Calculated properties

At the MACE-MPA-0+D3(BJ) (machine-learned potential) level, N incorporated on the As sublattice (site 5 of 6) in orthorhombic In₇GaAs₈ (Pmm2, orthorhombic) (1 in every 16 substituted) shows a substitution energy of 1.1 eV.

At the rVV10 level, the (110) surface plane of B3 aluminium antimonide (6.6 Å thick film) shows a calculated band-gap energy of 0.3 eV. When bulk AlSb (sphalerite, F-43m) is measured, the band gap is 1.6 eV (298 K).

At the PBE level, the (11-20) surface plane of trigonal Ga₂AlSb₃ (P3m1, trigonal) (8.8 Å thick film) shows a surface formation energy of 0.5 J m-2.

At the PBE+D3(BJ) level, a two-dimensional structure of monoclinic Bi₄S₃Te₃ (C2/m, monoclinic) (1 monolayer) shows an ionization potential (IP) of 5.5 eV.